## an As vacancy with added 2 F near the interface of Al2O3 on Ga-terminated GaAs(001), 1.7 Å into the GaAs from interface 1, the upper cation-terminated (001) face of GaAs against Al2O3
DFT-HSE06 results
remark: one site in one model; the defect moves or rebonds away from this site; includes a wider rearrangement of the stack; a lower state of another sort isn't counted; not checked against measurements
binding energy (positive if bound) relative to 2 separate atoms of interstitial F 8.4 Å into the GaAs (Fermi level at the VBM of GaAs): 4.68 eV
binding energy (positive if bound) relative to 2 separate atoms of interstitial F 8.4 Å into the GaAs (Fermi level at mid-gap of GaAs): 4.12 eV